crystal & case & functional & remark & result \\
\hline
solid Sn(C5H8NS2)(Me)2Cl (C5H8NS2 has SMILES S=C([S-])N1CCCC1) & molecular crystal, space group P-1, 2 formula units per primitive cell & r2SCAN-D4//rev-vdW-DF2 & the same calculation in rev-vdW-DF2 missed its lab check on differences between like compounds; melting and decomposition are ignored; this method overstates metal-organics' vapor pressures, on average over tenfold & log10 vapour pressure (Pa) at 25 °C -2.1; log10 vapour pressure (Pa) at 100 °C 1.7; log10 vapour pressure (Pa) at 150 °C 3.5; log10 vapour pressure (Pa) at 200 °C 5.0; solid–vapour equilibrium temperature at 1 Torr 383 K \\
solid Zr(C7H7)(C5H4Me) (C7H7 has SMILES C1=CC=C[CH-]C=C1) & molecular crystal, space group P21/c, Z = 4 in the primitive cell & PBE0-D4//rev-vdW-DF2 & the same calculation in rev-vdW-DF2 missed its lab check on differences between like compounds; melting and decomposition are ignored; this method overstates metal-organics' vapor pressures, on average over tenfold; a very soft mode may overstate the entropy and pressure & log10 vapour pressure (Pa) at 25 °C 0.9; log10 vapour pressure (Pa) at 75 °C 3.0; log10 vapour pressure (Pa) at 125 °C 4.6; log10 vapour pressure (Pa) at 175 °C 5.8; solid–vapour equilibrium temperature at 1 Torr 325 K \\